Simulation summary

r2SCAN+rVV10 predicts that stibnite Sb2S3 [Pnma] (remark: without LO-TO splitting) has a maximum zone-center phonon frequency (no LO-TO splitting) of 344 cm⁻¹.
r2SCAN gives CaMg2Rh [Pnma] (remark: without LO-TO splitting) a maximum zone-center phonon frequency (no LO-TO splitting) of 300 cm⁻¹.
r2SCAN gives Tl2Te3O7 [P-1] (remark: without LO-TO splitting) a maximum zone-center phonon frequency (no LO-TO splitting) of 765 cm⁻¹.
r2SCAN+U gives MoNbSr2O6 [C2/m] (remark: without LO-TO splitting) a maximum zone-center phonon frequency (no LO-TO splitting) of 795 cm⁻¹.
r2SCAN+rVV10 gives Tb2Cs3Br9 [R-3c] (remark: without LO-TO splitting) a maximum zone-center phonon frequency (no LO-TO splitting) of 198 cm⁻¹.
PBEsol+U gives Yb2O2S [P-3m1] (remark: without LO-TO splitting) a maximum zone-center phonon frequency (no LO-TO splitting) of 473 cm⁻¹.
r2SCAN gives Eu2SiS4 [P21/m] (remark: has imaginary modes; without LO-TO splitting) a maximum zone-center phonon frequency (no LO-TO splitting) of 540 cm⁻¹.
r2SCAN+U gives sillenite-type VBi12O20 (remark: without LO-TO splitting) a maximum zone-center phonon frequency (no LO-TO splitting) of 757 cm⁻¹.
r2SCAN+rVV10 predicts that Tl2S5 [P212121] (remark: without LO-TO splitting) has a maximum zone-center phonon frequency (no LO-TO splitting) of 491 cm⁻¹.
r2SCAN+U gives Pt2Mn2O7 [Fd-3m] (remark: without LO-TO splitting) a maximum zone-center phonon frequency (no LO-TO splitting) of 768 cm⁻¹.
r2SCAN gives Ca(HSeO3)2·H2O [P-1] (remark: without LO-TO splitting) a maximum zone-center phonon frequency (no LO-TO splitting) of 3472 cm⁻¹.
r2SCAN+rVV10 gives cubic perovskite CsCdBr3 [Pm-3m] (remark: without LO-TO splitting) a maximum zone-center phonon frequency (no LO-TO splitting) of 163 cm⁻¹.